DFT results

* the gas-phase dissociative electron attachment e⁻ + CrO2Cl(NH2) → CrO2Cl + NH2⁻: B2GP-PLYP-D3(BJ)//ωB97X-D3(BJ) (remark: not checked against measurements; the double hybrid and the other functionals disagree; spin-contaminated) thermochemical threshold energy at 0 K 5.45 eV
* cubic BAs, Ru interstitial (Ru_i): HSE06 (remark: a lower state may be missing; this method missed its lab check on levels) emission width at 300 K (electron capture at charge +1) 0.30 eV